Computed values

Ti(CH3)Cp2 adsorbed on N/Ti-terminated TiN(100) by rev-vdW-DF2 (remark: this method missed its lab check) -> formation energy, ΔE_form, using solid Ti, CH4 gas and H2 gas as references 9.51 eV
CH2C(CH2)N adsorbed on Ni/Si-terminated NiSi(111) precovered with 2.6 Ni per nm², 1.16 nm² cell by r2SCAN+rVV10//rev-vdW-DF2 (remark: the same calculation in rev-vdW-DF2 missed its lab check on clean surfaces) -> formation energy relative to CH4(g), NH3(g) and H2(g) 3.05 eV